Simulation summary

When Co(CO)₃(NO)_ad on the mixed Al–Co termination of CoAl(110) already covered by Co adatoms at an areal density of 17.6 nm⁻² (in-plane cell area 0.91 nm²) is calculated with rev-vdW-DF2 (remark: it may split as it lands), the d_Co–N of the adsorbed species is 1.92 Å and the d_N–O of the adsorbed species is 1.37 Å. We ran rev-vdW-DF2 on NO adsorbed on Ir(111) precovered with hexafluoroacetylacetonate at 1.9 per nm² (1.61 nm² cell, hfac: hexafluoroacetylacetonate) (remark: this method missed its lab check on clean surfaces; the clean surface's cell may differ in width) and found that its change in adsorption energy relative to the clean surface (positive = weaker binding) is 0.12 eV. We ran HSE06 on a Ga dangling bond (backed by three N) with added H near the interface of Si3N4 on the polar faces of Al0.25Ga0.75N (0.6 Å into the Al0.25Ga0.75N from interface 1, the metal face, (0001), of Al0.25Ga0.75N against Si3N4) (remark: one site in one model; a lower structure may be missing; a form with H as a separate proton is probably lower; not checked against measurements) and found that its dissociation energy for release of a free H atom, defect charge q = 0 in both initial and final states is 3.48 eV and its binding energy with respect to free atomic hydrogen (positive if favorable) for a Fermi level at the Al₀.₂₅Ga₀.₇₅N valence band edge is 0.59 eV. We ran r2SCAN on Ir at the bcc Mo Σ17 (530)[001] symmetric tilt grain boundary (Γ = 1/0.87 atoms/nm²) (remark: not checked against measurements) and found that its E_seg^FS (substitutional site in bulk Mo → most stable site on either fracture surface, negative = bound) is -1.12 eV. When an In atom (bonded to 5 O; 3.93 Å from the defect) at interstitial H (charge -1; as a hydroxyl; nearest metals Zn at 2.6 Å, In at 2.6 Å, In at 2.9 Å, In at 2.9 Å and In at 3.0 Å) in amorphous In-Ga-Zn oxide (In:Ga:Zn = 2:1:2) is calculated with r2SCAN (remark: not checked against measurements; a learned potential made the glass; it may ionize in a larger cell; metals trap two of the electrons, and in HSE06 such forms are almost never as stable as charge +1; without the cell's charged background, about 0.2 eV higher per unit of positive charge; with the core hole its sign may differ), the initial-state In 1s core-level binding energy shift relative to the In average in the defect-free film is -0.20 eV and the In 1s BE shift (initial state only, same atom, defective minus pristine) is 0.06 eV. We ran r2SCAN on an O atom (bonded to 1 Ga and 3 Zn at 1.91 to 2.21 Å) in a-GaZnO (Ga:Zn = 1:2) (melt-quench model no. 5, without defects) (remark: such values missed their lab check; a learned potential made the glass) and found that its nuclear quadrupole coupling constant C_Q of ¹⁷O is 3.40 MHz and its asymmetry parameter of the nuclear quadrupole interaction is 0.68. When a W atom (bonded to 6 F, and to O of the surface) of intact adsorbed WF6 on bare monoclinic ZrO2(-111) (coverage 0.75 per nm²) is calculated with r2SCAN ΔSCF on r2SCAN+rVV10 geometries (remark: not checked against measurements; at best metastable, as a reacted form is lower; less sure, as electrons probably drifted into a level that the hole pulls down; less sure for a transition metal in a compound), the ΔBE(W 4f7/2) vs. gas-phase WF₆ (reference W bonded to 6 F) is -3.19 eV and the core-hole screening part of the W 4f7/2 CLS relative to W coordinated to 6 F in an isolated WF₆ molecule is -2.32 eV. We ran HSE06 on Ge on Y's site next to N on O's site in cubic Y2O3 [Ia-3] (charge -1, spin 1/2, on the Y site with 6 O at a mean 2.28 Å, about C1 symmetry, nucleus: O with 3 Y at 2.13 to 2.22 Å, 2.98 Å from the atom with the most spin) (remark: this charge is never the stable one) and found that its ¹⁷O HFC principal value A_ii (lowest in magnitude) is -26.6 MHz, its ¹⁷O A-tensor eigenvalue of intermediate magnitude is -26.8 MHz, its ¹⁷O HFC principal value A_ii (greatest in magnitude) is -49.1 MHz and its core-polarization contribution to the ¹⁷O isotropic hyperfine coupling constant is 5.71 MHz. We ran RPBE//r2SCAN+rVV10 on the etch step *W + *OH + HCl(g) → *W-Cl + H2O(g) (HCl turning OH into H2O; once the site has reacted with 1 HCl) on unmodified (001) face of monoclinic-phase WO₃ (surface area of 1.08 nm² per cell) (remark: not checked against measurements; a better way to the gas may need less; no saddle was found; the barrier from the intact adsorbed state is unknown) and found that its overall barrier including desorption (largest rise from any state to a later one) is 1.79 eV. When the etch step (*N)2(*NH)SiF + HF(g) + HF(g) → (*N)2SiF2 + *NH2 + HF(g) (HF breaking the Si-N back bond (to *NH), with a second HF as the proton's relay) on amorphous Si3N4 with 4.3 NH2 and 4.3 NH per nm² (at the Si that starts bonded to F at 1.61, N at 1.70, N at 1.78 and N at 1.82 Å, whose 1.70 Å bond breaks, 1.16 nm² cell) is calculated with r2SCAN+rVV10 (remark: not checked against measurements; its edge-sharing tetrahedra may be unusually reactive; one patch of a glass that a learned potential made; one site of one small amorphous model; the path runs on past a lower adduct; the surface is metastable, as it has a lower form), the energy of the separated products relative to the separated reactants is 1.15 eV, the final-state energy relative to the separated reactants (products still adsorbed) is 0.41 eV and the E_des of the gaseous product is 0.73 eV. We ran HSE06 on the Sc_Al–Y_Al center in 2H-aluminum nitride (most favourable atomic arrangement for each defect charge) (remark: not checked against measurements) and found that its relaxation volume ΔV_rel of the -1 charge state, Fermi energy at the valence band edge is 22.1 Å3, its relaxation volume in charge state -1 with the Fermi level at the conduction band minimum is 15.1 Å3, its slope of defect formation energy vs. (001) biaxial tensile strain, charge state -1, Fermi level at VBM is -573 meV/%, its dE_f/dε for uniaxial stress ∥ [100] (ε > 0 in tension, q = -1, E_F = E_VBM, min. over orientations) is -221 meV/% and its max ∂E_form/∂ε for [100] uniaxial stress, tension positive, maximum taken over orientations, charge state q = -1, ε_F = VBM is -189 meV/%. We ran BEEF-vdW on rev-vdW-DF2 geometries on an ordered monolayer of the carboxylic acid C19H38O2 (R-COOH → RCOO* + ½ H2, R = octadecyl) on clean cobalt (0001) surface (1-molecule cell, 4.76 molecules/nm²) (remark: this kind of calculation missed its lab check; such changes were mostly too negative) and found that its ΔΦ is -1.48 eV. We ran binary-encounter-Bethe (BEB) theory on G0W0 levels//ωB97X-D3(BJ) on gaseous AgCl(PH3) (name: chloro(phosphine)silver) (remark: not checked against measurements) and found that its Maxwellian electron-impact ionization rate coefficient at T_e = 2 eV is 5.6e-16 m³/s, its Maxwellian electron-impact ionization rate coefficient at T_e = 3 eV is 4e-15 m³/s, its Maxwellian electron-impact ionization rate coefficient at T_e = 5 eV is 2.4e-14 m³/s and its Maxwellian electron-impact ionization rate coefficient at T_e = 10 eV is 1.1e-13 m³/s. We ran RPBE//rev-vdW-DF2 on SiH₃Cl adsorbate on Ni/Si-terminated NiSi(111) with a preadsorbed iPr-amd density of 1.3 nm⁻² (1.54 nm² cell, iPr-amd: N,N'-diisopropylacetamidinate) (remark: the same calculation in rev-vdW-DF2 missed its lab check on clean surfaces; an adsorbed state may be short-lived) and found that its adsorbate binding energy (negative = attractive) is 0.15 eV. We ran LAK on r2SCAN geometries on an In atom (bonded to 6 O; 2.54 Å from the defect) at interstitial H (charge -1; as a hydroxyl; nearest metals In at 2.4 Å, In at 2.5 Å, In at 2.5 Å, In at 2.9 Å and Ga at 3.2 Å) in a-InGaO (In:Ga = 2:1) (remark: such values missed their lab check, which had only other elements; a learned potential made the glass; it may ionize in a larger cell; metals trap two of the electrons, and in HSE06 such forms are almost never as stable as charge +1; includes a lasting rearrangement of the glass) and found that its ¹¹⁵In NMR quadrupolar coupling parameter C_Q is -194 MHz. When Ti on In's site next to a vacancy of In in bixbyite In2O3 [Ia-3] (on the In site with 6 O neighbours at a mean 2.18 Å and the In site with 6 O neighbours at a mean 2.19 Å, net spin 2 μB at charge +2 and 1 μB at charge +1) is calculated with HSE06 + one-dimensional multiphonon theory (remark: the same atoms are lower as another defect; from an extrapolated curve; other routes probably dominate; such values missed their lab check badly, and real capture can be far faster), the σ_n (direct multiphonon, 300 K, q = +2) is 1.9e-16 cm², the σ_n (direct multiphonon, 150 K, q = +2) is 4.3e-17 cm², the σ_n (direct multiphonon, 450 K, q = +2) is 5.7e-16 cm², the C_n (300 K, direct multiphonon capture, defect charge q = +2 before capture) is 4.8e-09 cm³/s and the thermal activation energy of σ_n near 300 K, electron capture at q = +2 is 0.07 eV.